First-principles data

formula & system & functional & remark & result \\
\hline
amorphous In-Zn oxide (In:Zn = 1:1) & nearest metal to an H on metal at interstitial H (charge -1) & r2SCAN meta-GGA & such values missed their lab check; a learned potential made the glass; some sites may ionize in a larger cell; some sites include a lasting rearrangement of the glass; most sites probably have a lower form & site-averaged magnitude of the ⁶⁷Zn NMR quadrupolar coupling C_Q (10 such Zn sites) 18.8 MHz; ⁶⁷Zn C_Q magnitude (min of 10 Zn sites) 8.6 MHz; maximum magnitude of the ⁶⁷Zn quadrupolar coupling constant C_Q over 10 sites where that atom is Zn 34.5 MHz; standard deviation (1σ) of the magnitude of the ⁶⁷Zn quadrupolar coupling constant C_Q over 10 Zn sites 6.8 MHz; size of the quadrupole coupling C_Q of ⁶⁷Zn (mean over the 7 sites where it's bonded to 3 O and 1 H) 19.5 MHz; size of the quadrupole coupling C_Q of ⁶⁷Zn (mean over the 3 sites where it's bonded to 4 O and 1 H) 17.3 MHz \\
amorphous In-Zn mixed oxide with a molar In-to-Zn ratio of 1:5 & metal with a share of the trapped electrons at an O vacancy (charge 0) & HSE06 on r²SCAN geometries & such values missed their lab check; a learned potential made the glass; some sites may ionize in a larger cell & site-averaged magnitude of the ⁶⁷Zn NMR quadrupolar coupling C_Q (9 such Zn sites) 17.9 MHz; ⁶⁷Zn C_Q magnitude (min of 9 Zn sites) 9.6 MHz; maximum magnitude of the ⁶⁷Zn quadrupolar coupling constant C_Q over 9 sites where that atom is Zn 42.4 MHz; standard deviation (1σ) of the magnitude of the ⁶⁷Zn quadrupolar coupling constant C_Q over 9 Zn sites 9.7 MHz \\